Simulation summary

Within PET-OMat-S (machine-learned potential), Zr3MoAu2 (P4/mmm) is found to have a formation energy of -0.40 eV per atom. Cu3Au3As2 (Fmmm) was studied in r2SCAN, where its formation energy equals 0.43 eV per atom. Within rSCAN, VB3 (R-3m) is found to have a formation energy of -0.43 eV per atom. Ca4Sn2SeS7 (Pm) was studied in r2SCAN, where its formation energy equals -1.60 eV per atom. Within HSE06, Sn3Si11 (R3m) (remark: doubtful: it includes the strain energy of another functional's geometry) is found to have a formation energy of 0.13 eV per atom. Within rev-vdW-DF2, Hf3Se4Te2 (P-3m1) is found to have a formation energy of -1.16 eV per atom. MgZnSe2 (R3m) was studied in revTPSS (remark: doubtful: it includes the strain energy of another functional's geometry), where its formation energy equals -0.96 eV per atom. TaReS2Se2 (P3m1) was studied in RPA@r²SCAN, where its formation energy equals -0.68 eV per atom.